Calculated properties

Within SG4, trigonal Al4NP2As (P3m1) is found to have a formation energy of -0.43 eV per atom.
orthorhombic Cu2SiS2Te (Imm2) was studied in r²SCAN+D3(BJ) (remark: doubtful: it includes the strain energy of another functional's geometry), where its formation energy equals -0.42 eV per atom.
C6H22Cl4N2Sn (P-1) was studied in rVV10, where its formation energy equals -0.40 eV per atom.
Within MACE-MPA-0 (machine-learned potential), Pr2O2Se (P-3m1) is found to have a formation energy of -3.10 eV per atom.